DFT results

- alpha-GeTe (R3m), Mo on Ge's site: r2SCAN+rVV10 nearest-neighbour Mo–Te distance, charge state +1 2.82 Å, Mo dopant offset from the lattice site at q = +1 0.30 Å